First-principles data

the gas-phase oxidative addition Ru(C6H6) + H2O → RuH(C6H6)(OH) / PBE0-D3(BJ)//ωB97X-D3(BJ) (ωB97X-V for some structures) (remark: the same calculation in ωB97M-V missed its lab check on transition metals' reaction enthalpies) / heat of reaction ΔH at 298 K -142.5 kJ mol⁻¹
gas-phase addition MoO2(acac)2 + H2 → MoH(O)(acac)2(OH), acac: acetylacetonate / PBE0-D3(BJ)//ωB97X-D3(BJ) (remark: not checked against measurements) / heat of reaction ΔH at 298 K 76.9 kJ mol⁻¹
gas-phase reaction Ta(NEtMe)5 → Ta(NHMe)(NEtMe)4 + C2H4 / PBE0-D3(BJ) (remark: not checked against measurements) / heat of reaction at 298 K (ΔH, negative if exothermic) 81.5 kJ mol⁻¹ / entropy of reaction at 298 K and 1 bar 185 J/(mol K)
the gas-phase reaction SiH2Br2 → SiBr2 + H2 / ωB97M-V//PBE0-D3(BJ) (remark: not checked against measurements) / ΔH_rxn at 298 K 135.8 kJ mol⁻¹
gas-phase reaction Hdmap → CH3CHCHN(CH3)CH3 + H2O, Hdmap: 1-dimethylamino-2-propanol / r²SCAN-D4//PBE0-D3(BJ) (remark: not checked against measurements) / ΔH_rxn at 298 K 38.1 kJ mol⁻¹
gas-phase reaction SiH3N(CH3)2 + HCl → SiH2ClN(CH3)2 + H2 / CCSD(T)//ωB97X-D3(BJ) / heat of reaction ΔH at 298 K -100.3 kJ mol⁻¹
gas-phase reaction Al(CH3CH(CH3)O)(CH3)2 + Si(OOH)(OSiH3)3 → Al(OOSi(OSiH3)3)(CH3)2 + CH3CH(CH3)OH, second reactant: a molecular model of a hydroperoxide; surface modeled: silica / ωB97M-V//ωB97X-D3(BJ) (remark: not checked against measurements; the new group bends back onto the metal, which a surface may not allow) / heat of reaction ΔH at 298 K -47.0 kJ mol⁻¹ / Δ_rG(100 °C, 1 bar) -28.2 kJ mol⁻¹ / Δ_rG(200 °C, 1 bar) -24.6 kJ mol⁻¹ / Δ_rG(300 °C, 1 bar) -21.2 kJ mol⁻¹ / Δ_rG(400 °C, 1 bar) -18.1 kJ mol⁻¹
the gas-phase reaction SiMe3Et → SiHMe3 + C2H4 / r²SCAN-D4//PBE0-D3(BJ) (remark: not checked against measurements) / heat of reaction at 298 K (ΔH, negative if exothermic) 133.3 kJ mol⁻¹
formation of NiCl and CH3Cl from NiCl2 and CH3 via gas-phase abstraction / PW6B95-D3(BJ)//ωB97X-D3(BJ) (remark: the same calculation in ωB97M-V missed its lab check on transition metals' reaction enthalpies) / heat of reaction ΔH at 298 K -3.4 kJ mol⁻¹
the gas-phase abstraction WOCl4 + SiCl3 → WOCl3 + SiCl4 / CCSD(T)//ωB97X-D3(BJ) (remark: the same calculation in ωB97M-V missed its lab check on transition metals' reaction enthalpies; strong spin-orbit coupling is left out) / heat of reaction ΔH at 298 K -173.4 kJ mol⁻¹
gas-phase protolysis Cu(acac)2 + CH3OH → Cu(CH3O)(acac) + Hacac, Hacac: acetylacetone (enol), acac: acetylacetonate / PW6B95-D3(BJ)//ωB97X-D3(BJ) (remark: the same calculation in ωB97M-V missed its lab check on transition metals' reaction enthalpies) / heat of reaction ΔH at 298 K 102.5 kJ mol⁻¹
the gas-phase reaction C6H5NH2 + SiH(OSiH3)3 → H2 + Si(OSiH3)3(NHC6H5), second reactant: a molecular model of a hydride; surface modeled: silica / PBE0-D3(BJ)//ωB97X-D3(BJ) (remark: not checked against measurements) / heat of reaction ΔH at 298 K -68.7 kJ mol⁻¹